Calculated properties

Compound & System & Method & Remark & Ga 1s BE shift (initial state only) vs. mean Ga BE of the defect-free film [eV] & Ga 1s BE shift (initial state only, same atom, defective minus pristine) [eV] \\
\hline
amorphous Ga-Zn-O with Ga:Zn = 5:1 & Ga atom (bonded to 4 O; 3.66 Å from the defect) at interstitial H (charge -1; as a hydroxyl; nearest metals Ga at 2.3 Å, Ga at 2.5 Å, Ga at 2.6 Å, Zn at 2.7 Å and Ga at 2.9 Å) & r2SCAN & not checked against measurements; a learned potential made the glass; metals trap two of the electrons; without the cell's charged background, about 0.2 eV higher per unit of positive charge; with the core hole its sign may differ & 0.04 & 0.19 \\
amorphous Ga-Zn-O with Ga:Zn = 2:1 & Ga atom (bonded to 4 O; 3.61 Å from the defect) at an O vacancy with one H 3.4 Å away (charge +1; as H on metal; the missing O was bonded to 2 Ga and 1 Zn; the metals nearest to the vacant site are Ga at 1.7 Å, Ga at 2.0 Å, Zn at 2.1 Å, Ga at 3.3 Å and Zn at 3.4 Å) & r2SCAN & not checked against measurements; a learned potential made the glass; without the cell's charged background, about 0.2 eV higher per unit of positive charge; with the core hole its sign may differ & -0.40 & -0.36 \\
amorphous InGaZnO_x (In/Ga/Zn molar ratio 2/3/1) & Ga atom (neighbours O at 1.82, 1.82, 1.90 and 1.92 Å; nearest metal Ga at 2.65 Å; 3.52 Å from the defect) at an O vacancy (charge +2; the missing O was bonded to 2 Ga and 1 Zn; nearest metals Ga at 2.0 Å, Zn at 2.1 Å, Zn at 2.7 Å, Ga at 3.2 Å and Ga at 3.2 Å) & r2SCAN & not checked against measurements; a learned potential made the glass; includes a lasting rearrangement of the glass; without the cell's charged background, about 0.2 eV higher per unit of positive charge; with the core hole its sign may differ & 0.76 & 0.69 \\
amorphous In-Ga-O with In:Ga = 1:5 & Ga atom (bonded to 5 O; to 4 O without the defect; 2.77 Å from the defect) at interstitial H (charge -1; as a hydroxyl; nearest metals Ga at 2.4 Å, Ga at 2.7 Å, In at 2.7 Å, Ga at 2.8 Å and In at 3.2 Å) & r2SCAN & not checked against measurements; a learned potential made the glass; it may ionize in a larger cell; metals trap two of the electrons, and in HSE06 such forms are almost never as stable as charge +1; without the cell's charged background, about 0.2 eV higher per unit of positive charge; with the core hole its sign may differ & 0.08 & -0.14 \\
amorphous In-Ga oxide (In:Ga = 1:2) & Ga atom (bonded to 5 O; 3.22 Å from the defect) at an O vacancy holding one H (charge -1; as H on metal; the missing O was bonded to 1 In and 2 Ga; nearest metals Ga at 1.7 Å, Ga at 1.9 Å, In at 2.2 Å, In at 3.2 Å and Ga at 3.5 Å) & r2SCAN & not checked against measurements; a learned potential made the glass; the structure isn't a minimum in HSE06; metals trap two of the electrons, and in HSE06 such forms are almost never as stable as charge +1; without the cell's charged background, about 0.2 eV higher per unit of positive charge; with the core hole its sign may differ & 0.05 & 0.05 \\
amorphous Ga-Zn-O with Ga:Zn = 1:1 & Ga atom (with a share of the trapped electrons; neighbours O at 1.85, 1.86 and 1.94 Å; nearest metal Ga at 2.31 Å; 1.98 Å from the defect) at an O vacancy holding one H (charge -1; as H on metal; the missing O was bonded to 2 Ga and 1 Zn; nearest metals Ga at 1.4 Å, Ga at 2.0 Å, Zn at 2.0 Å, Ga at 3.3 Å and Ga at 3.5 Å) & r2SCAN & not checked against measurements; a learned potential made the glass; metals trap two of the electrons; includes a lasting rearrangement of the glass; without the cell's charged background, about 0.2 eV higher per unit of positive charge; with the core hole its sign may differ & -0.26 & -0.34 \\
amorphous In-Ga-Zn oxide (In:Ga:Zn = 1:3:2) & Ga atom (bonded to 4 O; 2.80 Å from the defect) at an O vacancy holding two H (charge +2; as one H on metal and a hydroxyl; the missing O was bonded to 2 Ga and 2 Zn; nearest metals Zn at 1.5 Å, Ga at 1.9 Å, Zn at 2.2 Å, Ga at 2.3 Å and Ga at 3.3 Å) & r2SCAN & not checked against measurements; a learned potential made the glass; without the cell's charged background, about 0.2 eV higher per unit of positive charge; with the core hole its sign may differ & 0.09 & -0.13 \\
amorphous Ga$_2$O$_3$ & Ga atom (bonded to 4 O; 3.41 Å from the defect) at an O vacancy (charge +2; the missing O was bonded to 3 Ga; nearest metals Ga at 2.0 Å, Ga at 2.2 Å, Ga at 2.6 Å, Ga at 3.1 Å and Ga at 3.4 Å) & r2SCAN & not checked against measurements; a learned potential made the glass; without the cell's charged background, about 0.2 eV higher per unit of positive charge; with the core hole its sign may differ & 0.54 & 0.33 \\